Calculated properties

| compound | symmetry | theory | result |
|---|---|---|---|
| W2UK2O10 | Pnma | DFT (r2SCAN) | nearest neighbours (W–O) 1.74 Å; nearest neighbours (U–O) 1.81 Å; nearest neighbours (K–O) 2.67 Å |
| Bi2Ba4S | I4/mmm | r2SCAN+rVV10 | nearest neighbours (Ba–S) 2.90 Å; nearest neighbours (Ba–Bi) 3.49 Å |
| Sn3Ca5Br | C2/m | DFT (r2SCAN) | nearest neighbours (Ca–Br) 2.93 Å; nearest neighbours (Sn–Sn) 3.11 Å; nearest neighbours (Ca–Sn) 3.14 Å |
| RbCaRuCl6 | P312 | r2SCAN+rVV10 | nearest neighbours (Ru–Cl) 2.38 Å; nearest neighbours (Ca–Cl) 2.72 Å; nearest neighbours (Rb–Cl) 3.23 Å |
| CeNa2GeSe4 | P2/m | r2SCAN+rVV10 | nearest neighbours (Ce–Se) 2.81 Å; nearest neighbours (Ge–Se) 2.81 Å; nearest neighbours (Na–Se) 3.00 Å |
| PuP2O6F2 | C2/m | r2SCAN+rVV10 | nearest neighbours (P–O) 1.51 Å; nearest neighbours (P–F) 1.55 Å; nearest neighbours (Pu–O) 2.22 Å |
| C6H4ClN3O4 | P21 | r2SCAN+rVV10 | nearest neighbours (H–N) 1.01 Å; nearest neighbours (C–H) 1.08 Å; nearest neighbours (O–N) 1.22 Å; nearest neighbours (C–N) 1.32 Å; nearest neighbours (C–C) 1.37 Å; nearest neighbours (C–Cl) 1.72 Å |
| La2Y3Ir2 | C2/m | DFT (r2SCAN) | nearest neighbours (Y–Ir) 2.82 Å; nearest neighbours (La–Ir) 2.85 Å |
| VPO4Cl | C2/c | r2SCAN+U | nearest neighbours (P–O) 1.51 Å; nearest neighbours (V–O) 1.83 Å; nearest neighbours (V–Cl) 2.38 Å |
| Ni3CoLa2Sb4 | P-4m2 | DFT (r2SCAN) | nearest neighbours (Ni–Sb) 2.53 Å; nearest neighbours (Co–Sb) 2.60 Å; nearest neighbours (La–Co) 3.30 Å |
| Cu2SrKF8 | I-4 | DFT (r2SCAN) | nearest neighbours (Cu–F) 1.76 Å; nearest neighbours (Sr–F) 2.44 Å; nearest neighbours (K–F) 2.69 Å |
| CrBaF6 | C2/m | r2SCAN+U | nearest neighbours (Cr–F) 1.81 Å; nearest neighbours (Ba–F) 2.75 Å |
| PbMg(CO3)2 | R-3 | DFT (r2SCAN) | nearest neighbours (C–O) 1.28 Å; nearest neighbours (Mg–O) 2.07 Å; nearest neighbours (Pb–O) 2.59 Å |
| Rh2CsO4 | Pmmn | DFT (r2SCAN) | nearest neighbours (Rh–O) 2.01 Å; nearest neighbours (Cs–O) 2.89 Å |
| Li2CrO3 | C2/c | r2SCAN+U | nearest neighbours (Cr–O) 1.74 Å; nearest neighbours (Li–O) 1.96 Å |
| GaMn4Ti | C2/m | DFT (r2SCAN) | nearest neighbours (Mn–Ga) 2.64 Å; nearest neighbours (Mn–Mn) 2.64 Å; nearest neighbours (Ti–Ga) 2.72 Å |